Simulation summary

Ir(111) with no preadsorbed species, band of the antisymmetric N-C stretch of CH3 bonded to N (mixed with the rock of CH3 bonded to N; the lower in wavenumber of 2 such; one mode per cell) at the reacting site before the step NMe2* + H* → HNMe2 (earlier: HNMe2 dissociates at a bond to H), cell area 1.0 nm² by PBEsol (remark: not checked against measurements) → integrated IR absorption intensity per cell, polarised along the surface normal 0.0 km/mol
hydroxylated (101) face of α-cristobalite SiO2 with 4.9 OH nm⁻² present as single silanols, band of the bend of OH bonded to Si (mixed with the Si-O stretch of OH bonded to Si; motion of the slab's own bonds; one mode per cell) at the reacting site after the step O-HfBr3* + H → O-HfBr2* + HBr (earlier: HfBr4 binds at O-H and loses Br as HBr), cell area 1.6 nm² by r2SCAN+rVV10 (remark: not checked against measurements; the product may have lower forms) → integrated IR absorption intensity per cell, polarised along the surface normal 18 km/mol
(110)-oriented silicon with hydrogen surface termination outside the reaction site, band of the rock of SiH3 bonded to Si (mixed with the rock of SiH3 bonded to Ge; 2 modes per cell) at the reacting site after the step Si2H6(g) → SiH3* + SiH3* (at two bonded surface atoms (bare Si and bare Ge)), cell area 1.3 nm² by rev-vdW-DF2 (remark: not checked against measurements; the product may have lower forms) → integrated IR absorption intensity per cell, polarised along the surface normal 0.9 km/mol
a-InGaZnO4 with 6.9 surface OH sites per nm², band of the O-H stretch of OH bonded to two Zn (one mode per cell) at the reacting site after the step O-H* + O-SiH2(NEt2)* → (O)2SiH2* + HNEt2 (earlier: SiH2(NEt2)2 binds at O-H and loses NEt2 as HNEt2), cell area 1.2 nm² by PBEsol (remark: not checked against measurements; one small patch, and a learned potential made the glass; the product may have lower forms) → integrated IR absorption intensity per cell, polarised along the surface normal 19 km/mol
bare Ru(0001), band of the symmetric Ru-C stretch of CH bonded to two C and Ru (2 modes per cell) at the reacting site after the step RuCp2 → Ru(C5H5)* + C5H5*, 1.0 nm² cell by PBEsol (remark: not checked against measurements; the product may have lower forms) → integrated IR absorption intensity per cell, polarised along the surface normal 0.1 km/mol
β-Si3N4(10-10) with 4.5 NH2/nm² and 4.5 NH/nm², band of the rock of CH3 bonded to Si (the highest in wavenumber of 3 such; 3 modes per cell) at the reacting site after the step N-H* + SiMe3(NMe2) → N-SiMe3* + HNMe2, cell area 1.3 nm² by rev-vdW-DF2 (remark: not checked against measurements; the product may have lower forms) → integrated IR absorption intensity per cell, polarised along the surface normal 38 km/mol
a-Al2O3 with 7.2 surface OH sites per nm², band of the bend of OH bonded to Al (mixed with the Al-O stretch of O bonded to two Al and Hf; one mode per cell) at the reacting site after the step O-H* + HfCl4 → O-HfCl3* + HCl, cell area 1.1 nm² by r2SCAN+rVV10 (remark: not checked against measurements; one small patch, and a learned potential made the glass; other bonds also changed, which the equation doesn't show; the product may have lower forms) → integrated IR absorption intensity per cell, polarised along the surface normal 230 km/mol
Rh(111) with no preadsorbed species, band of the rock of CH3 bonded to C (mixed with the twist of CH2 bonded to C and Rh; the 4th highest in wavenumber of 4 such; one mode per cell) at the reacting site after the step ZnEt2 → ZnEt* + Et*, cell area 1.0 nm² by r2SCAN+rVV10 (remark: not checked against measurements; the product may have lower forms) → integrated IR absorption intensity per cell, polarised along the surface normal 0.1 km/mol